Calculated properties

[r²SCAN+rVV10] Al1 Ni2 Pt1 Sc4 [#166]: cell volume per atom = 17 Å3/atom
[PBEsol] Fe4Pt3Pd [Pmmm]: bulk modulus B0 = 223 GPa